Simulation summary

According to DD-PBE0, hydrogen interstitial (H_i) in a-In-Ga-Zn-O with In:Ga:Zn = 3:1:2 (mean over sites) (remark: a learned potential made the glass; leaves out levels buried in the valence band, so may be too shallow) has a filled Kohn-Sham level of H relative to the conduction band minimum (charge -1) of -2.59 eV. According to DD-PBE0, a-Ga2O3:H_i (mean over sites) (remark: a learned potential made the glass; leaves out levels buried in the valence band, so may be too shallow) has a filled Kohn-Sham level of H relative to the conduction band minimum (charge -1) of -4.24 eV. At the HSE level, hydrogen interstitial defect in a-In-Ga-O, In/Ga = 1/2 (mean over 3 sites with 2 In + 1 Ga around the site) (remark: a learned potential made the glass; probably too shallow; leaves out levels buried in the valence band) shows a filled Kohn-Sham level of H relative to the conduction band minimum (charge -1) of -2.50 eV. According to DD-PBE0, H interstitial defect in amorphous InGaZnO4, cooling rate = 3 K/ps (mean over sites) (remark: a learned potential made the glass; leaves out levels buried in the valence band, so may be too shallow) has a filled Kohn-Sham level of H relative to the conduction band minimum (charge -1) of -2.85 eV.